Crystal, Symmetry, Case, Functional, Result
Y2RhIrAl, Imm2, Ir-193 Moessbauer spectrometry, r2SCAN, Ir quadrupole splitting -5.92 mm/s; principal EFG component V_zz at the Ir site -35.6 ×10²¹ V/m²; η_Q(Ir) 0.70
Ir2Cu3, R-3m, Ir-193 Moessbauer spectrometry, r2SCAN, Ir quadrupole splitting 0.69 mm/s; principal EFG component V_zz at the Ir site 4.48 ×10²¹ V/m²; η_Q(Ir) 0.00
Pd14AuSn, Amm2, Au-197 Moessbauer spectrometry, r2SCAN, Au quadrupole splitting 1.29 mm/s; principal EFG component V_zz at the Au site 12.0 ×10²¹ V/m²; η_Q(Au) 0.29
AgAu2Cd4, R-3m, Au-197 Moessbauer spectrometry, r2SCAN, Au quadrupole splitting 0.07 mm/s; principal EFG component V_zz at the Au site 0.69 ×10²¹ V/m²; η_Q(Au) 0.00
Ca3Pd8Au, R3m, Au-197 Moessbauer spectrometry, r2SCAN, Au quadrupole splitting -0.24 mm/s; principal EFG component V_zz at the Au site -2.31 ×10²¹ V/m²; η_Q(Au) 0.00
PdAuTe4, P2/m, 197Au Mössbauer spectrum, r2SCAN+rVV10, Au quadrupole splitting 2.27 mm/s; principal EFG component V_zz at the Au site 21.0 ×10²¹ V/m²; η_Q(Au) 0.34
Sr2IrAl2, R-3m, Ir-193 Moessbauer spectrometry, r2SCAN, Ir quadrupole splitting 2.02 mm/s; principal EFG component V_zz at the Ir site 13.1 ×10²¹ V/m²; η_Q(Ir) 0.00
Bi4Au3O12, Im-3, Au-197 Moessbauer spectrometry, r2SCAN, Au quadrupole splitting 1.60 mm/s; principal EFG component V_zz at the Au site 15.0 ×10²¹ V/m²; η_Q(Au) 0.18
Ag2AuAl, C2/m, Au-197 Moessbauer spectrometry, r2SCAN, Au quadrupole splitting -0.90 mm/s; principal EFG component V_zz at the Au site -8.46 ×10²¹ V/m²; η_Q(Au) 0.06
TiNi4Ir, C2/m, Ir-193 Moessbauer spectrometry, r2SCAN, Ir quadrupole splitting 1.65 mm/s; principal EFG component V_zz at the Ir site 10.4 ×10²¹ V/m²; η_Q(Ir) 0.41
La2RuIr3, P63/mmc, Ir-193 Moessbauer spectrometry, r2SCAN, Ir quadrupole splitting -3.83 mm/s; principal EFG component V_zz at the Ir site -24.7 ×10²¹ V/m²; η_Q(Ir) 0.20
CaAu2F12, C2, Au-197 Moessbauer spectrometry, r2SCAN+rVV10, Au quadrupole splitting -0.38 mm/s; principal EFG component V_zz at the Au site -3.55 ×10²¹ V/m²; η_Q(Au) 0.09
IrCu4Zn4, I4/mmm, Ir-193 Moessbauer spectrometry, r2SCAN, Ir quadrupole splitting 1.23 mm/s; principal EFG component V_zz at the Ir site 7.99 ×10²¹ V/m²; η_Q(Ir) 0.00
Rh5AuGa4, P4/mmm, Au-197 Moessbauer spectrometry, r2SCAN, Au quadrupole splitting 0.55 mm/s; principal EFG component V_zz at the Au site 5.16 ×10²¹ V/m²; η_Q(Au) 0.00
Rh4IrPt4, I4/mmm, 193Ir Mössbauer spectrum, r2SCAN, Ir quadrupole splitting 0.12 mm/s; principal EFG component V_zz at the Ir site 0.75 ×10²¹ V/m²; η_Q(Ir) 0.00
La2Ir2Au, Immm, 193Ir Mössbauer spectrum, r2SCAN, Ir quadrupole splitting 5.13 mm/s; principal EFG component V_zz at the Ir site 31.8 ×10²¹ V/m²; η_Q(Ir) 0.53